First-principles data

[RPBE//rev-vdW-DF2] dissociation of cyclo[CH(SiCl2)CHCHCHCH]* into cyclo[CH(SiCl)CHCHCHCH]* and Cl* on the Si-terminated PtSi(011) surface (axes b < a < c): forward barrier Ea,fwd, referenced to the adsorbed reactant = 0.27 eV
[rev-vdW-DF2] cleavage of hydrogen from surface-bound CF3CHCHC(CF3)O, with CF3CCHC(CF3)O and H both staying adsorbed, on θ-CuAl2(001) terminated by aluminum (remark: this method missed its lab check): forward barrier Ea,fwd, referenced to the adsorbed reactant = 1.45 eV, Ea,app (from the gas-phase reactant) = -1.84 eV
[rev-vdW-DF2] the reaction SiHF2* → SiHF* + F* on Ir(211) (remark: this method missed its lab check): forward barrier Ea,fwd, referenced to the adsorbed reactant = 0.94 eV
[rev-vdW-DF2] the reaction MoO2Br2* → MoO2Br* + Br* on Si-terminated hexagonal MoSi2(10-11) (remark: this method missed its lab check): forward barrier Ea,fwd, referenced to the adsorbed reactant = 0.05 eV, Ea,app (from the gas-phase reactant) = -3.36 eV
[RPBE//rev-vdW-DF2] *SiI3 → *SiI2 + *I over Mo(110) (remark: a reactant or product has no intact minimum; further bonds break past the saddle): forward barrier Ea,fwd, referenced to the adsorbed reactant = 0.01 eV
[RPBE//rev-vdW-DF2] *CCCHCHO → *CCCHCO + *H over Cu(111) (remark: the top lies below the separated reactants or products): forward barrier Ea,fwd, referenced to the adsorbed reactant = 0.90 eV
[r2SCAN+rVV10//rev-vdW-DF2] decomposition of adsorbed Mo(NH2)(HF)F2 to adsorbed Mo(NH2)F2 and HF over the Mo/N-terminated (001) surface of β-Mo2N (remark: the same calculation in rev-vdW-DF2 missed its lab check): forward barrier Ea,fwd, referenced to the adsorbed reactant = 0.26 eV
[rev-vdW-DF2] reaction Ru(C2H4)Cp(CO)2* → RuCp(CO)2* + C2H4* on Ru(10-11) (remark: this method missed its lab check; a ligand is bound by another atom than usual; DFT didn't follow the whole path): forward barrier Ea,fwd, referenced to the adsorbed reactant = 0.59 eV